Computed values

crystal, symmetry, method, result
K₂ZrV₂O₈, P3̄, r2SCAN meta-GGA, conduction-band density of states effective mass 4.72 m₀; electron effective mass in the lightest direction 1.70 m₀; effective electron mass m_n* in the direction of largest mass 22.52 m₀; energy separation to the next conduction band at the CBM 0.00 eV; hole DOS mass 20.69 m₀; hole effective mass in the lightest direction 10.91 m₀
NbO₂(ClO₂), Cm, r2SCAN+rVV10, E_form -1.54 eV/atom
Cs₃VS₄, Pnma, r2SCAN+rVV10, computed E_g 2.11 eV
KAlSiS₄, I222, r2SCAN+rVV10, bulk modulus B_0 22 GPa
SrCaAs₂, P6̄2m, r2SCAN meta-GGA, r2SCAN electronic dielectric constant 7.70
LuAgZnS₃, R3m, r2SCAN meta-GGA, cell volume per atom 22.3 Å³/atom
NaGaS, Cmcm, r2SCAN meta-GGA, net magnetization 0.00 μB/atom
Ti₃N₂H, Immm, r2SCAN meta-GGA, "minimum eigenvalue of the electron-phonon resistivity tensor ρ_e-ph at 300 K 15.07 μΩ cm; resistivity anisotropy ρ_max/ρ_min 3.16; electrical resistivity due to phonon scattering at 77 K, calculated with Ziman's formula and the r2SCAN functional 1.99 μΩ cm; temperature coefficient of resistivity (TCR) due to electron-phonon scattering at 300 K, calculated with r2SCAN 0.452 % per K; r2SCAN Drude scattering time τ at 300 K 10.2 fs; intraband plasma energy at the r2SCAN level 4.23 eV"